Simulation summary

* ZnO, complex formed by the oxygen vacancy and a nitrogen atom occupying an oxygen lattice site, charge 0, spin 1/2, about Cs symmetry, nucleus: Zn with 1 N at 1.87 Å and 2 O at 1.96 Å, 3.39 Å from the atom with the most spin: hybrid DFT (HSE06) (remark: this charge is never the stable one; the isotropic part lacks core polarization) isotropic ⁶⁷Zn hyperfine coupling a -20.4 MHz, axial ⁶⁷Zn hyperfine coupling b (A∥ = a + 2b) 3.57 MHz